Simulation summary

When an atomically thin sheet of BN (P$\bar{6}$m2, No. 187) (2L) is calculated with rev-vdW-DF2, the cleavage energy is 0.38 J/m².
When an atomically thin sheet of CrPCl (P3m1, No. 156) (2L) is calculated with rev-vdW-DF2, the cleavage energy is 0.42 J/m².
When an atomically thin sheet of ZrHfSe$_4$ (C2/m, No. 12) (layer count 1) is calculated with PET-MAD-S 1.6+D3(BJ) (machine-learned potential), the cleavage energy is 0.34 J/m².
We ran rev-vdW-DF2 on an atomically thin sheet of CoO$_8$I$_2$ (R$\bar{3}$, No. 148) (2L) and found that its cleavage energy is 0.23 J/m².
We ran DFT (LDA) on an atomically thin sheet of PbF$_4$ (I4/mmm, No. 139) (layer count 1) and found that its cleavage energy is 0.49 J/m².
When an atomically thin sheet of BiSbTe$_3$ (R3m, No. 160) (layer count 1) is calculated with PBE+D3(BJ), the cleavage energy is 0.47 J/m².
When an atomically thin sheet of Bi$_2$Sb$_4$Se$_3$Te$_6$ (C2/m, No. 12) (2L) is calculated with PBE+D3(BJ), the cleavage energy is 0.43 J/m².
We ran PBE+D3(BJ) on an atomically thin sheet of ZrHf$_3$Se$_8$ (C2/m, No. 12) (layer count 1) and found that its cleavage energy is 0.44 J/m².
When a sheet of BiSbSe3 (R3m) (1 layer) is calculated with PBE+D3(BJ), the cleavage energy is 0.41 J/m².
We ran PBE+D3(BJ) on an atomically thin sheet of In$_2$SeS (R3m, No. 160) (4L) and found that its cleavage energy is 0.31 J/m².
We ran DFT (LDA) on a sheet of Ge2SSe (Pm) (2 layers) and found that its cleavage energy is 0.52 J/m².
We ran DFT (LDA) on a sheet of FeI2 (P-3m1) (1 layer) and found that its cleavage energy is 0.22 J/m².